compound & symmetry & case & measured & theory & remark & result \\
\hline
orthorhombic MnOs$_6$Ga$_6$ & #71 & - & - & TM & - & near-Fermi-level density of states (DOS, window half-width ≈ 0.4 eV) 0.922 states/eV per atom; spin polarisation of the electronic states near the Fermi level 4.46 %; highest spin magnetic moment among all atomic sites 4.125 Bohr magnetons \\
orthorhombic Zr$_3$Ni$_4$Ge$_2$Si$_2$ & #71 & +3% biaxial strain in the (010) plane & - & r2SCAN-L & - & near-Fermi-level density of states (DOS, window half-width ≈ 0.4 eV) 0.436 states/eV per atom \\
rhombohedral Ba$_6$Re$_2$N$_6$O & #148 & -1.6% biaxial strain in the (0001) plane & - & PBEsol & doubtful & near-Fermi-level density of states (DOS, window half-width ≈ 0.4 eV) 0.491 states/eV per atom \\
tetragonal NpSn$_3$ & #123 & +1.5% biaxial strain in the (100) plane & unstrained NpSn3 (AuCu3 type, Pm-3m): ordered moment = 0.29 μB (for Np, from Mössbauer effect, not neutrons) & HISS & - & near-Fermi-level density of states (DOS, window half-width ≈ 0.4 eV) 0.394 states/eV per atom; highest spin magnetic moment among all atomic sites 3.875 Bohr magnetons \\
ScNbMnFe & P42/mmc & - & - & PBEsol & - & near-Fermi-level density of states (DOS, window half-width ≈ 0.4 eV) 1.023 states/eV per atom; spin polarisation of the electronic states near the Fermi level -24.54 %; highest spin magnetic moment among all atomic sites 0.359 Bohr magnetons; energy difference ΔE with respect to the F-43m ordered configuration 12.68 meV/atom \\
hexagonal Laves phase Mn2Co3Ge & P63/mmc & - & - & PBEsol & - & near-Fermi-level density of states (DOS, window half-width ≈ 0.4 eV) 1.166 states/eV per atom; spin polarisation of the electronic states near the Fermi level -35.20 %; arithmetic mean of the Voigt and Reuss shear moduli 56.86 GPa; E$_{VRH}$ 152.9 GPa; elastic tensor component C$_{11}$ 254.4 GPa; elastic tensor component C$_{12}$ 141.4 GPa \\
tetragonal CrN (chromium nitride) & #139 & +2% biaxial strain in the (110) plane & unstrained CrN (NaCl type): ordered moment = 2.4 μB (for Cr, low temperature, neutron diffraction) & LDA & - & near-Fermi-level density of states (DOS, window half-width ≈ 0.4 eV) 0.913 states/eV per atom; highest spin magnetic moment among all atomic sites 2.068 Bohr magnetons \\
tetragonal Y$_6$Ru$_4$ZnCd & #123 & -2.25% uniaxial strain along [001], other dimensions held & - & PBEsol & - & near-Fermi-level density of states (DOS, window half-width ≈ 0.4 eV) 0.615 states/eV per atom; stress along the uniaxial loading direction (positive for tension) -2.701 GPa \\
Rh3Ni3Ru2Al8 & P4/mmm & P4/mmm order with 50% unlike pairs & - & HSE03+SOC & - & near-Fermi-level density of states (DOS, window half-width ≈ 0.4 eV) 0.264 states/eV per atom \\
CrRhNi2 & F222 & +2.4% biaxial strain in the (001) plane & - & LDA & - & near-Fermi-level density of states (DOS, window half-width ≈ 0.4 eV) 1.393 states/eV per atom; highest spin magnetic moment among all atomic sites 1.170 Bohr magnetons \\
monoclinic AuCu$_5$Sn$_6$ & #12 & +2.25% shear strain between [001] and [010] & - & PBEsol & - & near-Fermi-level density of states (DOS, window half-width ≈ 0.4 eV) 0.356 states/eV per atom; stress in shear 0.486 GPa \\
Y3GaSe2 & C2/c & - & - & MGGAC & - & near-Fermi-level density of states (DOS, window half-width ≈ 0.4 eV) 0.276 states/eV per atom \\
MnPt7 & I4/mmm & +2.25% uniaxial strain along [001], other dimensions held & - & r2SCAN & - & near-Fermi-level density of states (DOS, window half-width ≈ 0.4 eV) 1.060 states/eV per atom; highest spin magnetic moment among all atomic sites 4.168 Bohr magnetons \\
hexagonal MoAl$_5$ & #182 & - & - & r2SCAN-L & - & near-Fermi-level density of states (DOS, window half-width ≈ 0.4 eV) 0.192 states/eV per atom \\
hexagonal Fe$_3$InSn$_2$ & #191 & at 16 GPa & - & PBEsol & - & near-Fermi-level density of states (DOS, window half-width ≈ 0.4 eV) 0.565 states/eV per atom; highest spin magnetic moment among all atomic sites 1.669 Bohr magnetons \\
monoclinic CoPd$_2$IrGe$_8$ & #5 & - & - & PBEsol & - & near-Fermi-level density of states (DOS, window half-width ≈ 0.4 eV) 0.315 states/eV per atom \\